## amorphous Ge16Se57S27
r2SCAN with HSE06's shift results
remark: a learned potential made the glass
refractive index at 1550 nm: 2.355

## amorphous In55Si25Al13Zn7 oxide
r2SCAN+rVV10 results
remark: a learned potential made the glass
Cahill-Pohl minimum thermal conductivity at 300 K: 0.95 W/(m K)
Cahill-Pohl minimum thermal conductivity at high temperature: 1.1 W/(m K)
longitudinal speed of sound: 5.23 km/s
transverse speed of sound: 2.67 km/s